First-principles data

According to DFT-HSE06, CuCo$_{6}$Ti$_{5}$ (Immm) ([001] axis strained uniaxially by +3%) has a calculated energy band gap of 0.0 eV.
According to LAK, WZr$_{2}$Si$_{2}$ (P4/mbm) (+2.4% (001) biaxial strain, out-of-plane dimension fixed) has a density of states within about 0.2 eV of the Fermi energy of 0.301 states/eV per atom.
At the vdW-DF level, Zn$_{3}$CaO$_{4}$ (P1) (P1 ordering, 42% unlike pairs) shows an enthalpy of formation of -2.0 eV atom⁻¹.
At the MS2 level, rutile VO2 (P42/mnm) (+2.25% shear strain between [110] and [001]) shows a density of states within about 0.2 eV of the Fermi energy of 0.357 states/eV per atom, a spin polarisation of the electronic states near the Fermi level of 100 % and a maximum local spin moment of 1.098 Bohr magnetons.
According to DFT-PBEsol, CdAgCsSe$_{2}$ (I$\bar{4}$m2) has a compression modulus of 28 GPa.
According to DFT-PBEsol, Al$_{4}$CuIr$_{2}$ (R$\bar{3}$m) (biaxially strained by +0.5% in the (0001) plane) has a density of states within about 0.2 eV of the Fermi energy of 0.254 states/eV per atom, a strain energy E$_{s}$ of 0.761 meV atom⁻¹ and an average in-plane stress (tensile positive) of 1.781 GPa.
According to DFT-HSE06, NbBaS$_{3}$ (Pm$\bar{3}$m) (biaxially strained by +0.5% in the (001) plane) has a calculated energy band gap of 0.0 eV.
At the SevenNet-0 (machine-learned potential) level, Hg$_{4}$Se$_{3}$S (P$\bar{4}$3m) shows a longitudinal sound velocity v$_{l}$ (polycrystalline) of 2.689 km/s, a transverse wave speed c$_{T}$ in a polycrystalline solid of 1.037 km/s and a Debye temperature derived from elastic moduli of 112.8 K.
According to DFT-HSE06, InIr$_{4}$Sr$_{2}$Ge$_{3}$ (P$\bar{4}$m2) has a volume per atom of 19 Å3/atom.
At the HSE06+D3(BJ) level, C$_{2}$I$_{4}$O$_{2}$Pt$_{2}$ (C2/c) (biaxially strained by -0.8% in the (010) plane) (remark: doubtful) shows a conduction-band effective mass of 1.99 m_0.
At the HSE06+D3 level, AlGa3Te3Se (Cm) (+1% biaxial strain in the (001) plane) shows a largest Ga–ligand distance in the first coordination shell of 2.657 angstrom and a lattice strain perpendicular to the (001) planes of -0.687 %.
At the rev-vdW-DF2 level, TaZrHfS$_{6}$ (P3m1) (lattice fixed to that of HfZrTaSe$_{6}$) shows a calculated energy band gap of 0.0 eV.
At the DFT-PBEsol level, YGe$_{3}$ (Cmcm) (biaxially strained by +2% in the (100) plane) shows a volume per atom of 20 Å3/atom.
At the PET-OMat-S (machine-learned potential) level, Pu2Rh2In (P4/mbm) shows a polycrystalline shear modulus in the Voigt-Reuss-Hill approximation of 27.64 GPa, an aggregate Young's modulus Y (VRH) of 75.83 GPa, a single-crystal elastic constant C11 of 136.3 GPa, a single-crystal elastic constant C12 of 84.24 GPa, a single-crystal elastic constant C13 of 83.92 GPa and a single-crystal elastic constant C33 of 113.6 GPa.
According to DFT-PBEsol, Al$_{3}$InPAs$_{3}$ (Pmm2) ([001] axis strained uniaxially by -1.6%) has a strain energy E$_{s}$ of 1.185 meV atom⁻¹ and a uniaxial stress σ (positive in tension) of -0.984 GPa.
At the r2SCAN+rVV10 level, Pd$_{6}$SiC$_{2}$ (P$\bar{6}$) (lattice fixed to that of Ti$_{6}$SiC$_{2}$) shows a density of states within about 0.2 eV of the Fermi energy of 0.258 states/eV per atom.